Crystal & Case & Functional & Remark & Result \\
\hline
gas-phase reaction HfCpCl3 + Si(OCH3)(OSiH3)3 → Hf(OSi(OSiH3)3)Cl3 + cyclo[CH(CH3)CHCHCHCH] & second reactant: a molecular model of a methoxy group; surface modeled: silica & ωB97M-V//ωB97X-D3(BJ) & not checked against measurements; another of the model's groups binds in the highest saddle, which may lie too low & activation enthalpy ΔH‡ at 298 K for the singlet pathway from isolated reactants 230.5 kJ/mol \\
the gas-phase reaction Mo(NMe2)4 + H2O → Mo(NMe2)3(OH) + HNMe2 & - & ωB97M-V//PBE0-D3(BJ) & not checked against measurements; the barrier from the reactants' complex may be much higher & single-step enthalpy of the transition state relative to separated reactants at 298 K 7.0 kJ/mol; GTS − ΣG(separated reactants) at 298 K and 1 bar, one step 54 kJ/mol; GTS − ΣG(separated reactants) at 500 K and 1 bar, one step 85 kJ/mol; GTS − ΣG(separated reactants) at 700 K and 1 bar, one step 114 kJ/mol \\
gas-phase reaction ZnCl(NHiPr) → ZnHCl + HN=CMe2 & - & PBE0-D3(BJ) & not checked against measurements & one-step enthalpy of the transition state relative to the reactants at 298 K 158.8 kJ/mol; STS − S_reactants at 298 K and 1 bar, single step -9 J/(mol K) \\
gas-phase reaction CH3CH2SH + cyclo[NHSiH2NHSiH2] → CH3CH2SSiH2NHSiH2NH2 & second reactant: a molecular model of a silazane ring of two Si; surface modeled: silicon nitride & CCSD(T)//ωB97X-D3(BJ) & not checked against measurements; a structure keeps a stray imaginary mode & activation enthalpy ΔH‡ at 298 K for the singlet pathway from isolated reactants 95.1 kJ/mol \\
vapor-phase conversion of SiH₂Cl₂ and CH₃ into SiHCl₂ and CH₄ by an abstraction mechanism & - & ωB97M-V//ωB97X-D3(BJ) & this method missed its lab check on activation energies & doublet TS enthalpy relative to isolated reactants (T = 298 K) 26.6 kJ/mol \\
gas-phase reaction Zr(NiPr2)4 → Zr(NHiPr)(NiPr2)3 + propene & - & r²SCAN-D4//PBE0-D3(BJ) & not checked against measurements & one-step enthalpy of the transition state relative to the reactants at 298 K 257.3 kJ/mol \\
the gas-phase ligand exchange Ni(CH2CHCH2)Cp + SiH2Cl2 → NiCpCl + SiH2ClCH2CHCH2 & - & r²SCAN-D4//ωB97X-D3(BJ) & not checked against measurements; spin-contaminated; part of the path wasn't followed, so the barrier may be higher & activation enthalpy ΔH‡ at 298 K for the singlet pathway from isolated reactants 107.3 kJ/mol \\
gas-phase ligand exchange Mo(CH2CHCH2)Cp(CO)2 + Si2H6 → MoHCp(CO)2 + CH2CHCH2SiH2SiH3 & - & ωB97M-V//ωB97X-D3(BJ) & not checked against measurements & activation enthalpy ΔH‡ at 298 K for the singlet pathway from isolated reactants 160.9 kJ/mol \\
gas-phase reaction Mo(N(CH3)2)4 → Mo(CH3NCH2)(N(CH3)2)2 + HN(CH3)2 & - & CCSD(T)//PBE0-D3(BJ) & the same calculation in ωB97M-V missed its lab check on main-group barriers; the products need a change of spin & Eyring activation enthalpy at 298 K (single step) 169.8 kJ/mol \\
gas-phase reaction Ti(NiPr2)(OMe)3 → Ti(NHiPr)(OMe)3 + propene & - & ωB97M(2)//PBE0-D3(BJ) & not checked against measurements & one-step enthalpy of the transition state relative to the reactants at 298 K 281.5 kJ/mol \\
gas-phase ligand exchange Pt(acac)2 + BH3 → PtH(acac) + BH2OC(CH3)(CHC(CH3)(O)) & acac: acetylacetonate & r²SCAN-D4//ωB97X-D3(BJ) & not checked against measurements & activation enthalpy ΔH‡ at 298 K for the singlet pathway from isolated reactants 22.8 kJ/mol \\
gas-phase reaction RhCl(PF3)2 + H2 → RhH(PF3)2 + HCl & - & PBE0-D3(BJ)//ωB97M-V & not checked against measurements; the saddle lies below the separated products; oxidative addition wasn't searched & single-step enthalpy of the transition state relative to separated reactants at 298 K 9.6 kJ/mol \\
gas-phase reaction Ta(NMe2)5 → TaH(NMe2)4 + MeN=CH2 & - & ωB97M-V//PBE0-D3(BJ) & not checked against measurements; the saddle lies below the separated products & one-step enthalpy of the transition state relative to the reactants at 298 K 152.1 kJ/mol; one-step activation free energy at 298 K and 1 bar 151 kJ/mol; one-step activation free energy at 500 K and 1 bar 152 kJ/mol; one-step activation free energy at 700 K and 1 bar 152 kJ/mol \\
gas-phase reaction between RuO₄ and H₂ yielding the addition product RuH(O)₃(OH) & - & PBE0-D3(BJ)//ωB97X-D3(BJ) & not checked against measurements & activation enthalpy ΔH‡ at 298 K for the singlet pathway from isolated reactants 228.0 kJ/mol \\
the gas-phase protolysis Ir(Me-amd)(CO)2 + N2H4 → Ir(NH2NH)(CO)2 + HMe-amd & HMe-amd: N,N'-dimethylacetamidine, Me-amd: N,N'-dimethylacetamidinate & PBE0-D3(BJ)//ωB97X-D3(BJ) & the same calculation in ωB97M-V missed its lab check on activation energies; the saddle lies below the separated products & activation enthalpy ΔH‡ at 298 K for the singlet pathway from isolated reactants -26.8 kJ/mol \\
the gas-phase reaction NH3 + Si(OCH3)(OSiH3)3 → Si(OH)(OSiH3)3 + CH3NH2 & second reactant: a molecular model of a methoxy group; surface modeled: silica & PBE0-D3(BJ)//ωB97X-D3(BJ) & not checked against measurements & activation enthalpy ΔH‡ at 298 K for the singlet pathway from isolated reactants 282.0 kJ/mol \\